| Compound | Symmetry | Case | Functional | Remark | Mean phonon-defect scattering rate from the mass change alone (2 THz) [ns⁻¹] | Mean phonon-defect scattering rate from the mass change alone (3 THz) [ns⁻¹] | Mean phonon-defect scattering rate from the mass change alone (4 THz) [ns⁻¹] | Mean phonon-defect scattering rate from the mass change alone (6 THz) [ns⁻¹] | Mean phonon-defect scattering rate from the mass change alone (8 THz) [ns⁻¹] | Mean phonon-defect scattering rate from the mass change alone (12 THz) [ns⁻¹] |
|---|---|---|---|---|---|---|---|---|---|---|
| 4H-SiC | P63mc | Y on C's site, 4H polytype, quasi-cubic (k) C site, charge +2, 1 unpaired electron, Y relaxed off the site, no free-carrier scattering, 1e20 defects/cm³ | HSE06 (partly with r2SCAN force constants) + T-matrix and Boltzmann transport | the same calculation in r2SCAN missed its lab check on dopants that give free carriers; leaves out scattering by the defect's spin or reorientation; from a small supercell, whose images affect the defect strongly | 0.65 | 4.4 | 24 | 330 | 98 | 69 |